Relaxed structures from a DFT study of 4H-SiC (P63mc) with Se on 1.56% of the Si sites (7.6×10²⁰ cm⁻³); periodic array of neutral dopants, site beside 4 C (quasi-cubic), at the undoped r2SCAN lattice

They can include metastable forms, forms that only their symmetry keeps from distorting, and reference structures, such as a clean host or a free molecule. Many lattices were held, and may come from another functional.

A doped cell (64 C, 1 Se and 63 Si atoms), relaxed in r2SCAN on the undoped crystal's lattice:
128
Lattice="0 0 10.0772 12.3113 0 0 -6.1556 10.6619 0" pbc="T T T"
Si 3.126 -0.001 0.001
Si 9.185 -0.001 0.001
Si -1.562 2.707 0.001
Si 1.562 2.707 0.001
Si -3.076 5.332 0.001
Si 3.076 5.332 0.001
Si -4.592 7.955 0.001
Si 4.592 7.955 0.001
Si 0 10.659 0.001
C -1.54 2.669 1.89
C 1.539 2.669 1.89
C 4.617 2.666 1.887
C 7.694 2.666 1.887
C -3.077 5.331 1.889
C 0 5.332 1.886
C 3.077 5.331 1.889
C 6.156 5.331 1.887
C -4.614 7.994 1.89
C -1.538 7.996 1.886
C 1.538 7.996 1.886
C 4.614 7.994 1.89
C -3.075 10.661 1.89
C 0 10.661 1.889
C 3.075 10.661 1.89
C 0 0 2.031
Si 0 1.806 2.545
Si 3.08 1.778 2.521
Si 6.156 1.777 2.52
Si 9.231 1.778 2.521
Si -1.539 4.448 2.521
Si 1.539 4.448 2.521
Si 4.616 4.443 2.52
Si 7.695 4.443 2.52
Si -3.073 7.105 2.521
Si 0 7.108 2.519
Si 3.073 7.105 2.521
Si 6.156 7.105 2.521
Si -4.592 9.759 2.545
Si -1.534 9.771 2.521
Si 1.534 9.771 2.521
Si 4.592 9.759 2.545
C 0 1.784 4.432
C 3.077 1.777 4.415
C 6.156 1.777 4.415
C 9.234 1.777 4.415
C -1.539 4.447 4.411
C 1.539 4.447 4.411
C 4.617 4.442 4.415
C 7.695 4.442 4.415
C -3.074 7.106 4.411
C 0 7.108 4.412
C 3.074 7.106 4.411
C 6.156 7.109 4.415
C -4.61 9.77 4.432
C -1.535 9.771 4.411
C 1.535 9.771 4.411
C 4.61 9.77 4.432
Si 6.156 -0.001 5.038
Si -1.541 2.675 5.039
Si 1.541 2.675 5.039
Si 4.617 2.665 5.04
Si 7.695 2.665 5.04
Si -3.077 5.331 5.038
Si 0 5.333 5.039
Si 3.077 5.331 5.038
Si 6.156 5.331 5.04
Si -4.609 7.99 5.039
Si -1.537 7.995 5.039
Si 1.537 7.995 5.039
Si 4.609 7.99 5.039
Si -3.069 10.659 5.039
Si 3.069 10.659 5.039
Si 0 0 5.052
C 6.156 -0.001 6.925
C -1.541 2.679 6.917
C 1.541 2.679 6.917
C 4.616 2.665 6.929
C 7.695 2.665 6.929
C -3.077 5.331 6.925
C 0 5.333 6.926
C 3.077 5.331 6.925
C 6.156 5.331 6.929
C -4.606 7.988 6.917
C -1.537 7.995 6.926
C 1.537 7.995 6.926
C 4.606 7.988 6.917
C -3.065 10.657 6.917
C 3.065 10.657 6.917
C 0 0 6.97
Si 1.573 0.908 7.537
Si 10.738 0.908 7.537
Si 6.156 8.845 7.537
Si 4.62 0.888 7.56
Si 7.691 0.888 7.56
Si 0 3.555 7.552
Si 3.079 3.557 7.56
Si 6.156 3.554 7.559
Si 9.233 3.557 7.56
Si -1.539 6.219 7.557
Si 1.539 6.219 7.557
Si 4.614 6.217 7.56
Si 7.697 6.217 7.56
Si -3.077 8.884 7.552
Si 0 8.885 7.557
Si 3.077 8.884 7.552
C 1.737 1.003 9.39
C 10.574 1.003 9.39
C 6.156 8.656 9.39
C 4.643 0.887 9.454
C 7.668 0.887 9.454
C 0 3.556 9.45
C 3.09 3.577 9.454
C 6.156 3.554 9.453
C 9.221 3.577 9.454
C -1.538 6.22 9.452
C 1.538 6.22 9.452
C 4.603 6.197 9.454
C 7.708 6.197 9.454
C -3.076 8.884 9.45
C 0 8.884 9.452
C 3.076 8.884 9.45
Se 0 0 10.062
Si 4.619 2.667 10.075
Si 7.692 2.667 10.075
Si 0 5.336 10.074
Si 6.156 5.328 10.075
Si -1.535 7.994 10.074
Si 1.535 7.994 10.074

A doped cell (64 C, 1 Se and 63 Si atoms), relaxed in r2SCAN on the undoped crystal's lattice:
128
Lattice="0 0 10.0772 12.3113 0 0 -6.1556 10.6619 0" pbc="T T T"
Si 3.085 0.002 -0.001
Si 6.148 0.002 -0.001
Si -1.539 2.668 0.003
Si 1.545 2.671 -0.001
Si 7.689 2.671 -0.001
Si -3.078 5.331 0
Si 0 5.331 0
Si 3.076 5.323 -0.001
Si 6.157 5.323 -0.001
Si -4.615 7.995 0.003
Si -1.539 7.996 0
Si 1.537 7.995 0.003
C 0.18 0.104 1.816
C 9.054 0.104 1.816
C 4.617 7.789 1.816
C 3.1 0 1.887
C 6.133 0 1.887
C -1.539 2.666 1.893
C 1.55 2.685 1.887
C 4.617 2.665 1.885
C 7.683 2.685 1.887
C -3.077 5.332 1.889
C -0.001 5.332 1.889
C 3.067 5.312 1.887
C 6.167 5.312 1.887
C -4.616 7.996 1.893
C -1.539 7.995 1.889
C 1.538 7.996 1.893
Si 0.024 1.811 2.521
Si 3.081 1.779 2.517
Si 6.152 1.779 2.517
Si 9.21 1.811 2.521
Si -1.539 4.446 2.52
Si 1.537 4.443 2.518
Si 4.617 4.439 2.517
Si 7.696 4.443 2.518
Si -3.075 7.106 2.52
Si -0.003 7.106 2.52
Si 3.06 7.071 2.521
Si 6.173 7.071 2.521
Si -4.576 9.777 2.521
Si -1.539 9.772 2.518
Si 1.498 9.777 2.521
Se 4.617 9.773 2.503
C 0.003 1.776 4.416
C 3.078 1.777 4.412
C 6.155 1.777 4.412
C 9.231 1.776 4.416
C -1.539 4.443 4.415
C 1.537 4.443 4.412
C 4.617 4.442 4.412
C 7.696 4.443 4.412
C -3.078 7.108 4.415
C 0 7.108 4.415
C 3.08 7.106 4.416
C 6.154 7.106 4.416
C -4.616 9.776 4.416
C -1.539 9.772 4.412
C 1.538 9.776 4.416
C 4.617 9.773 4.662
Si 3.082 0.001 5.037
Si 6.152 0.001 5.037
Si -1.539 2.665 5.038
Si 1.541 2.669 5.037
Si 4.617 2.665 5.036
Si 7.692 2.669 5.037
Si -3.078 5.331 5.039
Si 0 5.331 5.039
Si 3.076 5.327 5.037
Si 6.157 5.327 5.037
Si -4.617 7.996 5.038
Si -1.539 7.996 5.039
Si 1.539 7.996 5.038
Si 0.021 0.012 5.079
Si 9.212 0.012 5.079
Si 4.617 7.972 5.079
C 3.082 0 6.922
C 6.151 0 6.922
C -1.539 2.665 6.926
C 1.541 2.67 6.922
C 4.617 2.665 6.924
C 7.692 2.67 6.922
C -3.078 5.331 6.928
C 0 5.331 6.928
C 3.075 5.327 6.922
C 6.158 5.327 6.922
C -4.617 7.996 6.926
C -1.539 7.996 6.928
C 1.539 7.996 6.926
C 0.017 0.01 6.958
C 9.216 0.01 6.958
C 4.617 7.977 6.958
Si 1.557 0.899 7.56
Si 4.617 0.889 7.556
Si 7.676 0.899 7.56
Si 10.772 0.892 7.564
Si 0.001 3.554 7.558
Si 3.079 3.554 7.556
Si 6.155 3.554 7.556
Si 9.232 3.554 7.558
Si -1.539 6.219 7.559
Si 1.54 6.219 7.558
Si 4.617 6.198 7.56
Si 7.694 6.219 7.558
Si -3.077 8.886 7.558
Si 0 8.886 7.558
Si 3.075 8.883 7.564
Si 6.159 8.883 7.564
C 1.562 0.902 9.437
C 4.617 0.89 9.448
C 7.672 0.902 9.437
C 3.079 3.553 9.448
C 6.154 3.553 9.448
C 4.617 6.193 9.437
C 10.772 0.889 9.458
C 0.001 3.553 9.453
C 9.233 3.553 9.453
C -1.539 6.219 9.453
C 1.54 6.219 9.453
C 7.694 6.219 9.453
C -3.078 8.886 9.453
C 0 8.886 9.453
C 3.077 8.884 9.458
C 6.156 8.884 9.458
Si 0.027 0.015 10.039
Si 9.207 0.015 10.039
Si 4.617 7.965 10.039
Si 4.617 2.665 10.074
